We ran HSE06 on Na₂AgAs in Cmcm, no. 63 and found that its calculated E_g (direct) is 1.25 eV.
We ran HSE06 on BaMgZnAs₂ in I-4m2, no. 119 and found that its calculated E_g (direct) is 1.26 eV.
When Mg₂AlSi₂N₅ in P1, no. 1 is calculated with HSE06, the calculated E_g (direct) is 5.43 eV.
When HgAu2Se2 in C2/c is calculated with HSE06, the calculated E_g (direct) is 3.36 eV and the volumetric mass density is 6.60 g/cm3.
We ran r²SCANh on CsKNaSb in R3m and found that its calculated E_g (direct) is 1.61 eV and its volumetric mass density is 3.38 g/cm3.
When Ca₂ZnWO₆ in P2₁/c, no. 14 is calculated with HSE06, the calculated E_g (direct) is 4.70 eV.
When RbBaPO₄ (rubidium barium phosphate) in Pnma, no. 62 is calculated with HSEsol, the calculated E_g (direct) is 7.01 eV, the volumetric mass density is 4.81 g/cm3 and the E_hull (compound itself excluded from the hull) is -34 meV/atom.
We ran HSE06 on HfZr₂Se₄S₂ in P-3m1, no. 164 and found that its calculated E_g (direct) is 1.80 eV.
We ran HSE06 on HgGaCl₄ in C2/m, no. 12 and found that its calculated E_g (direct) is 3.96 eV.
We ran HSE06 on CaMg₄ZnP₄ in P3m1, no. 156 and found that its calculated E_g (direct) is 2.39 eV.
We ran r²SCAN+U on K₂Mn₃F₁₂ in R-3m, no. 166 and found that its calculated E_g (direct) is 1.75 eV.
When CsFeO₂ in P4₁2₁2, no. 92 is calculated with r²SCAN, the calculated E_g (direct) is 2.93 eV.
We ran HSE06 on Ba₂RhTaSe₆ in P-3m1, no. 164 and found that its calculated E_g (direct) is 0.97 eV.
We ran HSE06 on Li₂S (lithium sulphide) in P4/nmm, no. 129 and found that its calculated E_g (direct) is 4.70 eV.
When Hg₂OI in P2/m, no. 10 is calculated with HSE06, the calculated E_g (direct) is 2.43 eV.
When CaHgO₂ in R-3m, no. 166 is calculated with r²SCANh, the calculated E_g (direct) is 4.09 eV, the volumetric mass density is 6.59 g/cm3 and the E_hull (compound itself excluded from the hull) is -111 meV/atom.
When MgBeI₄ in I4₁/a, no. 88 is calculated with HSE06, the calculated E_g (direct) is 4.47 eV.
When AgMg₂AlS₄ in Pmn2₁, no. 31 is calculated with HSE06, the calculated E_g (direct) is 3.91 eV.
We ran HSE06 on GeCl in P-3m1, no. 164 and found that its calculated E_g (direct) is 1.16 eV.
We ran HSE06 on Cs₂Tl₄SbF₉ in P1, no. 1 and found that its calculated E_g (direct) is 3.97 eV.
We ran HSE06 on Lu₂O₂(SeO₃) in Cmc2₁, no. 36 and found that its calculated E_g (direct) is 5.54 eV.
When AgAuF₄ (silver tetrafluoroaurate) in Immm, no. 71 is calculated with HSE06, the calculated E_g (direct) is 3.35 eV.
When Li₇Lu₇Cd₂O₁₆ in Cm, no. 8 is calculated with HSE06, the calculated E_g (direct) is 4.59 eV and the volumetric mass density is 7.50 g/cm3.
We ran r²SCAN+D4 on C2H2NI in Cm and found that its calculated E_g (direct) is 2.55 eV.